Calculated properties

Within HSE06, H interstitial near the amorphous HfO₂/amorphous Al₂O₃ interface (1.4 Å from interface 2 in a-Al₂O₃, bonded to 1 O for q = +1 and to 2 Hf for q = -1) (remark: one site in one model; not converged with the cell's size; its depth differs with its charge; this method missed its lab check) is found to have a thermodynamic charge-state transition energy (+1/-1) measured from the valence band top of amorphous HfO₂ of 3.26 eV, a (+1/-1) charge transition level below the CBM of amorphous HfO₂ of 2.29 eV, a thermodynamic charge-state transition energy (+1/-1) measured from the valence band top of amorphous Al₂O₃ of 3.07 eV and a (+1/-1) charge transition level below the CBM of amorphous Al₂O₃ of 2.37 eV.
Within HSE06, H interstitial near the amorphous HfO₂/amorphous SiO₂ interface (5.5 Å from interface 2 in a-HfO₂, bonded to 1 O for q = +2 and to 3 Hf for q = -1) (remark: one site in one model; a metastable level; the H stays a proton, with its electrons on the stack's own atoms; this method missed its lab check) is found to have a thermodynamic charge-state transition energy (0/-1) measured from the valence band top of amorphous HfO₂ of 2.72 eV, a (0/-1) charge transition level below the CBM of amorphous HfO₂ of 2.84 eV, a thermodynamic charge-state transition energy (0/-1) measured from the valence band top of amorphous SiO₂ of 3.27 eV and a (0/-1) charge transition level below the CBM of amorphous SiO₂ of 4.20 eV.